When NpY3Na4Se8 [R-3m, rhombohedral] is calculated with r2SCAN+rVV10, the minimum Y–Se interatomic distance is 2.87 Å, the minimum Np–Se interatomic distance is 2.92 Å and the minimum Na–Se interatomic distance is 2.97 Å. When HfCuBa2Se5 [Cmc21, orthorhombic] is calculated with r2SCAN+rVV10, the minimum Cu–Se interatomic distance is 2.36 Å, the minimum Hf–Se interatomic distance is 2.62 Å and the minimum Ba–Se interatomic distance is 3.15 Å. When SnCrMnO6 [P42nm, tetragonal] is calculated with r2SCAN+U, the minimum Mn–O interatomic distance is 1.89 Å, the minimum Cr–O interatomic distance is 1.90 Å and the minimum Sn–O interatomic distance is 2.03 Å. We ran DFT (r2SCAN) on Ga3Cu8La3 [C2/m, monoclinic] and found that its minimum Cu–Ga interatomic distance is 2.42 Å, its closest Cu–Cu contact distance is 2.50 Å and its minimum La–Cu interatomic distance is 2.81 Å. We ran DFT (r2SCAN) on Sn4PdRh2 [C2/m, monoclinic] and found that its minimum Rh–Sn interatomic distance is 2.63 Å and its minimum Pd–Sn interatomic distance is 2.74 Å. When La5As4Se [C2/m, monoclinic] is calculated with r2SCAN+rVV10, the minimum La–As interatomic distance is 3.04 Å and the minimum La–Se interatomic distance is 3.12 Å. When NiMnLiGe [F-43m, cubic] is calculated with DFT (r2SCAN), the minimum Li–Ge interatomic distance is 2.52 Å, the minimum Li–Mn interatomic distance is 2.52 Å and the minimum Mn–Ni interatomic distance is 2.52 Å. When Cr8Fe3CuS16 [R3m, rhombohedral] is calculated with DFT (r2SCAN), the minimum Fe–S interatomic distance is 2.28 Å, the minimum Cu–S interatomic distance is 2.29 Å and the minimum Cr–S interatomic distance is 2.38 Å. We ran DFT (r2SCAN) on CaEu(CN2)Cl2 [Cm] and found that its minimum C–N interatomic distance is 1.23 Å, its minimum Ca–N interatomic distance is 2.47 Å, its minimum Eu–N interatomic distance is 2.55 Å and its minimum Ca–Cl interatomic distance is 2.90 Å. We ran DFT (r2SCAN) on AgPbBiF6 [P-31c] and found that its minimum Bi–F interatomic distance is 2.27 Å, its minimum Ag–F interatomic distance is 2.46 Å and its minimum Pb–F interatomic distance is 2.47 Å. We ran DFT (r2SCAN) on SnPdRhSrSb [P4/nmm, tetragonal] and found that its minimum Rh–Sb interatomic distance is 2.63 Å, its minimum Pd–Sb interatomic distance is 2.66 Å, its minimum Pd–Sn interatomic distance is 2.73 Å and its minimum Sr–Pd interatomic distance is 3.43 Å. We ran r2SCAN+U+rVV10 on C5H6MnN2O6 [P21/c, monoclinic] and found that its minimum Mn–O interatomic distance is 2.13 Å. We ran DFT (r2SCAN) on Mo5Nb2Ta [I4/mmm, tetragonal] and found that its closest Mo–Mo contact distance is 2.76 Å, its minimum Ta–Mo interatomic distance is 2.76 Å and its minimum Nb–Mo interatomic distance is 2.77 Å. When CaCuC2O6 [P-1, triclinic] is calculated with r2SCAN+U, the minimum C–O interatomic distance is 1.26 Å, the minimum Cu–O interatomic distance is 1.97 Å and the minimum Ca–O interatomic distance is 2.35 Å. We ran r2SCAN+rVV10 on InBi3Ag3Se8 [R-3m, rhombohedral] and found that its minimum In–Se interatomic distance is 2.78 Å, its minimum Ag–Se interatomic distance is 2.80 Å and its minimum Bi–Se interatomic distance is 2.92 Å. When VKRb2Cl6 [C2/m, monoclinic] is calculated with r2SCAN+U+rVV10, the minimum V–Cl interatomic distance is 2.39 Å, the minimum K–Cl interatomic distance is 2.96 Å and the minimum Rb–Cl interatomic distance is 3.31 Å. When C15H15Cl5Cu5N3S3 [Cm, monoclinic] is calculated with r2SCAN+rVV10, the minimum N–H interatomic distance is 1.02 Å, the minimum H–C interatomic distance is 1.08 Å, the closest C–C contact distance is 1.37 Å, the minimum C–S interatomic distance is 1.75 Å, the minimum Cu–Cl interatomic distance is 2.18 Å and the minimum Cu–S interatomic distance is 2.18 Å. We ran DFT (r2SCAN) on CoSn3 [Cmce] and found that its minimum Co–Sn interatomic distance is 2.70 Å. When OsFeSrO6 [P312, trigonal] is calculated with r2SCAN+U, the minimum Os–O interatomic distance is 1.88 Å, the minimum Fe–O interatomic distance is 2.00 Å and the minimum Sr–O interatomic distance is 2.54 Å. We ran r2SCAN+rVV10 on HgCeTlSe3 [Cmcm, orthorhombic] and found that its minimum Hg–Se interatomic distance is 2.61 Å, its minimum Ce–Se interatomic distance is 2.99 Å and its minimum Tl–Se interatomic distance is 3.27 Å. When Ga2RuNi9 [P4/mmm, tetragonal] is calculated with DFT (r2SCAN), the minimum Ni–Ga interatomic distance is 2.49 Å, the closest Ni–Ni contact distance is 2.50 Å and the minimum Ni–Ru interatomic distance is 2.52 Å. We ran DFT (r2SCAN) on AlIr2Sc [P4/mmm, tetragonal] and found that its minimum Ir–Al interatomic distance is 2.69 Å and its minimum Sc–Ir interatomic distance is 2.69 Å. When ordered Ga0.5Al0.5VO3 [R3, rhombohedral] is calculated with r2SCAN+U, the minimum Al–O interatomic distance is 1.86 Å, the minimum Ga–O interatomic distance is 1.91 Å and the minimum V–O interatomic distance is 1.99 Å. We ran r2SCAN+rVV10 on TlGeAsTe3 [P21/m] and found that its minimum Ge–Te interatomic distance is 2.74 Å, its minimum As–Te interatomic distance is 2.75 Å and its minimum Tl–Ge interatomic distance is 3.25 Å. We ran r2SCAN+rVV10 on TlKCs2Sb2 [Ibam, orthorhombic] and found that its minimum Tl–Sb interatomic distance is 3.00 Å, its minimum K–Sb interatomic distance is 3.47 Å and its minimum Cs–Sb interatomic distance is 3.79 Å. We ran DFT (r2SCAN) on Zn4AuSr5 [P4/mmm, tetragonal] and found that its minimum Sr–Au interatomic distance is 3.31 Å and its minimum Sr–Zn interatomic distance is 3.34 Å. When AuIrBaSb2 [P4/nmm, tetragonal] is calculated with r2SCAN+rVV10, the minimum Ir–Sb interatomic distance is 2.61 Å, the minimum Au–Sb interatomic distance is 2.85 Å and the minimum Ba–Sb interatomic distance is 3.55 Å. When Bi2Sr6NSe [P21/c, monoclinic] is calculated with r2SCAN+rVV10, the minimum Sr–N interatomic distance is 2.59 Å, the minimum Sr–Se interatomic distance is 3.00 Å and the minimum Sr–Bi interatomic distance is 3.38 Å. We ran DFT (r2SCAN) on OsGdEu2O6 [R-3, rhombohedral] and found that its minimum Os–O interatomic distance is 2.00 Å, its minimum Gd–O interatomic distance is 2.26 Å and its minimum Eu–O interatomic distance is 2.42 Å. We ran DFT (r2SCAN) on KEuBeF6 [P21/m] and found that its minimum Be–F interatomic distance is 1.53 Å, its minimum Eu–F interatomic distance is 2.30 Å and its minimum K–F interatomic distance is 2.75 Å. When FeNa2GeF6 [P1, triclinic] is calculated with r2SCAN+U, the minimum Fe–F interatomic distance is 2.02 Å, the minimum Ge–F interatomic distance is 2.08 Å and the minimum Na–F interatomic distance is 2.21 Å. When RhAgF7 [Pnma, orthorhombic] is calculated with DFT (r2SCAN), the minimum Rh–F interatomic distance is 1.81 Å and the minimum Ag–F interatomic distance is 2.02 Å.